TiGeSi in C2/c, No. 15, (001) surface, 8.6 Å thick film | PET-OMAD-S (machine-learned potential) | γ_surf: 1.79 J m⁻²
TlYMg in P-62m, No. 189, (10-10) surface, 13.1 Å thick film | GGA-PBE | γ_surf: 1.12 J m⁻²
Sr4As2O in I4/mmm, No. 139, (100) surface, 4.8 Å thick film | GGA-PBEsol | γ_surf: 0.60 J m⁻²
Hg4ZnTe5 in R3m, (11-20) surface, 4.5 Å film | DFT-LDA (remark: doubtful: it includes the strain energy of another functional's geometry) | γ_surf: 0.22 J m⁻²
FeB-type hafnium monosilicide, (001) surface, 7.8 Å thick film | CHGNet 0.3.0 (machine-learned potential) | γ_surf: 1.40 J m⁻²
TaTi in Cmmm, No. 65, (010) surface, 9.2 Å thick film | PET-OMat-S (machine-learned potential) | γ_surf: 1.82 J m⁻²
tantalum tetratelluride (TaTe4) in P4/mcc, No. 124, (110) surface, 13.8 Å thick film | GGA-PBEsol | γ_surf: 0.29 J m⁻²
orthorhombic ZnSb in Pbca, (100) surface, 9.4 Å film | DFT-LDA | γ_surf: 0.56 J m⁻²